formula & symmetry & functional & result & measured \\
\hline
Ta5Ti4C8O2 & P-3m1 & r²SCAN+rVV10 & density 9.64 g/cm³; cohesive energy 7.97 eV/atom; states at Fermi level 0.284 per eV per atom & - \\
LiAsO2 (lithium metaarsenite) & P2_1/c & r2SCAN & density 3.56 g/cm³; energy above competing phases 31 meV/atom; cohesive energy 4.24 eV/atom & - \\
Co3H3Te2O12 & P1 & r²SCAN+rVV10 & density 5.52 g/cm³; energy above competing phases 55 meV/atom; cohesive energy 4.20 eV/atom & - \\
LaCoNiSi2 (lanthanum cobalt nickel silicide) & I-4m2 & r2SCAN & density 6.37 g/cm³; energy above competing phases -13 meV/atom; cohesive energy 5.26 eV/atom; states at Fermi level 0.45 per eV per atom & - \\
LiNiVO4 & Imma & r²SCAN+U & density 4.36 g/cm³ & LiNiVO4 (spinel, Fd-3m): density = 4.328 g/cm³ (X-ray density) \\
Lu3H2Te3F & P-62m & r²SCAN+rVV10 & density 9.15 g/cm³; energy above competing phases 42 meV/atom; cohesive energy 4.71 eV/atom & - \\
LiF·2H2O & Pna2_1 & r2SCAN & density 1.48 g/cm³; energy above competing phases 37 meV/atom; cohesive energy 3.72 eV/atom & - \\
Cs2AgBiI6 (cesium silver bismuth iodide) & P-3m1 & r²SCAN+rVV10 & density 5.25 g/cm³; cohesive energy 2.60 eV/atom & - \\